BEEF-vdW on rev-vdW-DF2 geometries run on clean (0001) facet of α-phase Al₂O₃, ordered monolayer of the sulfonic acid C6H6O3S (R-SO3H → RSO3* + H*, R = phenyl, H* on a surface anion), molecular coverage 2.56 nm⁻², 1 per periodic cell (remark: this kind of calculation missed its lab check; such changes were mostly too negative) finished: vacuum level shift ΔE_vac on coating, excluding band bending = 0.29 eV
r2SCAN+rVV10 on rev-vdW-DF2 geometries run on clean Cu(111) single-crystal surface, ordered monolayer of the carboxylic acid C12H24O2 (R-COOH → RCOO* + ½ H2, R = undecyl), molecular coverage 3.64 nm⁻², 1 per periodic cell (remark: this kind of calculation missed its lab check; such changes were mostly too negative) finished: Φ_coated − Φ_uncoated = -0.92 eV